DFT results

a free-standing (-111) film of 5 cation layers cut from monoclinic (P21/c) HfO2, with 3 H2O taken up on each face per 44 Å² cell / r2SCAN+rVV10 (remark: not checked against measurements) / average bond length in cation layer 1 from the surface (averaged over both surfaces) 2.133 Å / average bond length in cation layer 2 from the surface (averaged over both surfaces) 2.124 Å / average bond length in cation layer 3 from the surface (averaged over both surfaces) 2.125 Å
isolated slab with 5 metal-atom layers built from bulk P21/c ZrO₂ in the (111) orientation, with 1 H2O taken up on each face per 49 Å² cell / r2SCAN+rVV10 (remark: not checked against measurements) / average bond length in cation layer 1 from the surface (averaged over both surfaces) 2.127 Å / average bond length in cation layer 2 from the surface (averaged over both surfaces) 2.137 Å / average bond length in cation layer 3 from the surface (averaged over both surfaces) 2.141 Å
isolated slab with 8 metal-atom layers built from bulk P21/c Hf₀.₅Zr₀.₅O₂ in the (1̄01) orientation, Hf and Zr in alternate planes, 1×2 cell, bare / r2SCAN+rVV10 (remark: not checked against measurements) / average bond length in cation layer 1 from the surface (averaged over both surfaces) 2.036 Å / average bond length in cation layer 2 from the surface (averaged over both surfaces) 2.132 Å / average bond length in cation layer 3 from the surface (averaged over both surfaces) 2.154 Å / average bond length in cation layer 4 from the surface (averaged over both surfaces) 2.132 Å